DFT results

reaction Mo(N(CH3)2)4* → Mo(CH3NCH2)(N(CH3)2)3* + H* on Mo(110) precovered with 4.6 H per nm², 1.75 nm² cell; r2SCAN+rVV10//rev-vdW-DF2 (remark: the same calculation in rev-vdW-DF2 missed its lab check on clean surfaces' barriers); forward activation barrier from the adsorbed reactant: 0.39 eV; apparent activation barrier, referenced to the gas-phase reactant: -3.83 eV; difference in gas-referenced transition-state energy between the covered and clean surfaces (covered − clean): 0.14 eV